First-principles data

initially clean (10-10) surface of GaN after 4.1 N per nm² have each been replaced by 3 Br, reaction N(surface) + 3 HBr(g) → 3 Br(surface) + NH3(g), 0.99 nm² surface cell by rev-vdW-DF2//r2SCAN+rVV10 (remark: not checked against measurements; a rebuilt layer, which a real surface needn't reach) => mean reaction energy (from zero up to this coverage) -3.29 eV, mean reaction energy (from 3.0 per nm² up to this coverage) -2.27 eV
initially unpassivated silicon (111), 2×2 adatom model with rest atoms, after adsorbing 3.9 chlorine atoms per nm², reaction 1/2 Cl2(g) → Cl(surface), 1.53 nm² surface cell by RPBE//r2SCAN+rVV10 (remark: r2SCAN+rVV10 missed its lab check on metals) => mean reaction energy (from zero up to this coverage) -2.38 eV, mean reaction energy (from 2.6 per nm² up to this coverage) -2.25 eV